{"formula": "gas-phase reaction SiH3Me + H2O → SiH3(OH) + CH4", "xc": "CCSD(T)//PBE0-D3(BJ)", "remark": "not checked against measurements; the barrier from the reactants' complex may be much higher", "apparent enthalpy barrier of the single step at 298 K, relative to infinitely separated reactants [kJ/mol]": 197.0}
{"formula": "GeSi₃", "sg": "P4̄m2", "case": "Zr atom occupying a Si lattice site, ordered alloy, Wyckoff position 2g with 2 Si and 2 Ge neighbors at an average distance of 2.38 Å", "xc": "r2SCAN with HSE06 band edges", "remark": "this method missed its lab check", "stable dopant charge state q (the only one) [e]": 0.00}
{"formula": "Hf0.5Zr0.5O2/SiO2 on Si(001)", "case": "Si atom (bonded to 4 Si at 2.32 to 2.38 Å; 1.8 Å into the Si from the Si/SiO2 interface at the channel's lower face) in a stack", "xc": "HSE06", "remark": "one small model of the interface", "q_Si (IAO, ground state) [e]": -0.16}
{"formula": "bare a-InGaZnO₄", "case": "Mo atom (bonded to 6 C) of intact adsorbed Mo(CO)6, areal coverage of 0.86 per square nanometer", "xc": "PBEsol ΔSCF on r2SCAN+rVV10 geometries", "remark": "its lab check passed, but had no case like this; one small patch, and a learned potential made the glass; its calibration, in a metal, may not carry over; less sure for a transition metal in a compound", "Mo 3d5/2 BE (vs. E_vac of the adsorbate-free surface, one-point calibration to experiment) [eV]": 234.51}
{"formula": "Ga₂O₃ in the amorphous state", "case": "O atom (bonded to 3 Ga at 1.83 to 1.92 Å), quenched structure 3, no defects", "xc": "r2SCAN", "remark": "such values missed their lab check; a learned potential made the glass", "nuclear quadrupole coupling constant C_Q of ¹⁷O [MHz]": 5.34, "EFG asymmetry parameter η": 0.61}
{"formula": "second TS in the Si-O bond-breaking reaction of the SiO₂ model cluster Si(OSiH₃)F₂-OSiH₃ with OH⁻(aq)", "case": "3 further explicit waters, etchant at 1 mol/L, associative path; at this point: Si-O breaks", "xc": "ωB97M-V/SMD//B3LYP-D4", "Wiberg bond index of the Si–O bond to the leaving group": 0.13, "intrinsic atomic orbital partial charge on the central silicon atom [e]": 2.01, "q_IAO(leaving O) [e]": -1.04}
{"formula": "Ti(OiPr)4 adsorbed on amorphous Al2O3 with 7.2 OH per nm²", "case": "undissociated, 0.45 molecules/nm²", "xc": "r2SCAN+rVV10", "remark": "one small patch, and a learned potential made the glass; the surface is metastable, as it has a lower form; a bond of the surface opens", "net QTAIM charge of the adsorbate [e]": -0.07, "vacuum level shift ΔE_vac due to adsorption [eV]": -0.68}
{"formula": "antipolar o-HfO₂ (Pbca) with 6.25% Al cation substitution compensated by 1.56% vacancies on the O sublattice", "case": "coherent with the (001) plane of the polar phase at +3% biaxial strain, in its own most stable orientation, one SQS supercell (Hf₃₀Al₂O₆₃)", "xc": "LDA", "remark": "not checked against measurements", "total energy minus that of the monoclinic film [meV per formula unit]": 102.3}
{"formula": "dissociation of Rh(acac)3* into Rh(acac)2* and acac* on Rh(111) with 7.6 preadsorbed H atoms per nm²", "case": "1.57 nm² cell, acac: acetylacetonate", "xc": "harmonic transition-state theory on optB88-vdW//rev-vdW-DF2", "remark": "the same calculation in rev-vdW-DF2 missed its lab check on clean surfaces' barriers; no saddle, and the path may rise further; may be too fast, as any rise to the separated fragments isn't counted", "base-10 logarithm of the forward reaction rate constant in s⁻¹ at 200 °C": 0.7, "base-10 logarithm of the forward reaction rate constant in s⁻¹ at 300 °C": 2.9, "base-10 logarithm of the forward reaction rate constant in s⁻¹ at 400 °C": 4.5}
{"formula": "Y,Ta-codoped polar orthorhombic HfO₂ (Pca2₁) with 3.12% Y and 3.12% Ta on the cation sites", "case": "zero external stress, one special quasi-random Hf₃₀YTaO₆₄ cell, domain-wall-free switching with interchange of the spacer and polar layers", "xc": "HSE06 on r2SCAN+rVV10 geometries", "remark": "another path to the same state is lower", "calculated bandgap (at the transition state) [eV]": 5.84}
{"formula": "RhSi", "sg": "P2₁3", "case": "Si self-interstitial", "xc": "PBEsol", "remark": "not checked against measurements; its lowest form is Si on Rh's site plus Rh interstitial", "E_f,eff (300 °C, stoichiometric composition) [eV]": 5.21, "binding energy (positive if bound) for Si on Rh's site and Rh interstitial [eV]": 2.86}
{"formula": "CaSi₂", "sg": "R3̄m", "case": "randomly distributed Si vacancies, mean over directions with stationary atoms, defect-to-lattice-site ratio 6.1:100, or 9% of the silicon positions", "xc": "r2SCAN + Kubo-Greenwood on PBEsol geometries", "remark": "not checked against measurements; over 15% unsure, as the sampled cells differ; the true value may be far higher, owing to localization; functionals differ widely on it", "electrical resistivity in the T → 0 limit [uOhm cm]": 458, "residual electrical resistivity normalized by defect concentration [μΩ cm per % of sites]": 76}
{"formula": "clean RuAl(110) slab", "case": "Cl atom (bonded to Mo) of intact adsorbed MoOCl4, areal coverage of 1.00 per square nanometer", "xc": "r2SCAN ΔSCF on r2SCAN+rVV10 geometries", "remark": "not checked against measurements; at best metastable, as a reacted form is lower", "Cl 2p3/2 BE shift, initial-state part (adsorbate-free surface WF added, reference: Cl bonded to Mo in gas-phase MoOCl₄) [eV]": -1.36}
{"formula": "reaction MoOClI(g) + e⁻ → MoOCl⁺(g) + I(g) + 2e⁻", "xc": "r2SCAN-D4//ωB97X-D3(BJ)", "remark": "not checked against measurements", "thermodynamic threshold (T = 0 K) [eV]": 11.49}
{"formula": "interstitial H in amorphous In-Ga-Zn oxide (In:Ga:Zn = 4:2:3)", "case": "168-atom sample no. 5, Fermi level at the conduction band minimum, against ½H2", "xc": "DD-PBE0", "remark": "a learned potential made the glass; not checked against measurements; includes a lasting rearrangement of the glass", "defect formation energy at the lowest-energy site (q = -1, OH beside two trapped electrons) [eV]": 0.05}
{"formula": "an O dangling bond (backed by three Hf) near the interface of amorphous HfO2 on monolayer WS2", "case": "1.4 Å into the amorphous HfO2 from interface 2, total charge 0, reaction: O-H + H′2 → O-H′ + HH′", "xc": "HISS", "remark": "one path at one site in one model; not checked against measurements", "initial-state energy relative to the isolated neutral passivated site and gas-phase H₂ [eV]": 0.43, "energy at the top of the reaction barrier, taking the isolated uncharged passivated site plus H₂ in vacuum as zero [eV]": 1.55, "product-state energy referenced to the isolated neutral passivated defect and gaseous H₂ [eV]": 0.42}
{"formula": "wurtzite GaN with In on 41.7% of the cation sites", "case": "stress-free, one quasi-random Ga28In20N48 cell, uniform polarization reversal through the layered hexagonal structure", "xc": "HSE06 on r2SCAN+rVV10 geometries", "remark": "not checked against measurements", "transition-state energy for polarization switching, relative to the initial polar state [meV per formula unit]": 409.9}
{"formula": "scission of surface-bound Mo(CO)₂(NO) into surface-bound Mo(CO)(NO) and CO on Mo(111)", "xc": "r2SCAN+rVV10//rev-vdW-DF2", "remark": "the same calculation in rev-vdW-DF2 missed its lab check; further bonds break past the saddle", "E_a from the adsorbed reactant [eV]": 0.09}
{"formula": "elementary step CH₃CH(CH₃)NCH₂* → CH₃CH(CH₃)NCH* + H* at the Al/Ni-terminated (110) surface of NiAl", "xc": "rev-vdW-DF2", "remark": "not checked against measurements", "ΔE_rxn (species adsorbed separately) [eV]": -0.15}
{"formula": "gas-phase reaction Cu(iPrCp)2 → Cu(iPrCp) + iPrCp", "xc": "ωB97M-V//PBE0-D3(BJ)", "remark": "not checked against measurements; the functionals disagree widely", "bond strength as the dissociation enthalpy at T = 298 K [kJ/mol]": 193.7, "Δ_rG (298 K, 1 bar) [kJ/mol]": 132, "Δ_rG (500 K, 1 bar) [kJ/mol]": 88, "Δ_rG (700 K, 1 bar) [kJ/mol]": 44}
{"formula": "gas-phase dissociative electron attachment e⁻ + CH2tBu → tBu⁻ + CH2", "case": "parent molecule: neopentyl radical", "xc": "CCSD(T)//ωB97X-D3(BJ)", "remark": "not checked against measurements", "thermodynamic threshold (T = 0 K) [eV]": 4.07}
{"formula": "single gas-phase pair of neutral Fe and Bi atoms", "case": "state: lowest found, energy reference: free atoms", "xc": "scalar-relativistic r2SCAN", "remark": "not checked against measurements", "pair interaction energy at an interatomic distance of 0.8 Å [eV]": 487.7, "pair interaction energy at an interatomic distance of 0.9 Å [eV]": 305.0}
{"formula": "gas-phase reaction Hf(NMe2)3(NC4H8) → Hf(NMe2)3 + NC4H8", "case": "NC4H8: pyrrolidino", "xc": "a collision-limit estimate on ωB97M(2)//PBE0-D3(BJ)", "remark": "not checked against measurements", "log10 of an upper bound on the high-pressure rate constant in s⁻¹ at 200 °C": -24.3, "log10 of an upper bound on the high-pressure rate constant in s⁻¹ at 300 °C": -16.6, "log10 of an upper bound on the high-pressure rate constant in s⁻¹ at 400 °C": -11.2}
{"formula": "organosilicate glass (SiCOH) in porous form (methyl:Si = 2:3, cell formula Si₂₇C₁₈O₄₅H₅₄)", "case": "reaction Si-O + HCl → Si-Cl + H-O of one molecule with one Si-O bond, single typical site: bond length 1.62 Å, Si under attack with 3 O and 1 C neighbors, departing O with 2 Si neighbors and a bond angle of 150°", "xc": "transition-state theory on r2SCAN+rVV10", "remark": "not checked against measurements; the glass is a bond-switching model; rough, as the saddle's unstable mode wasn't resolved; no tunnelling or back reaction", "log₁₀(k_0/s⁻¹) at 900 °C, with the zero-point term absorbed into the prefactor k_0": 11.2}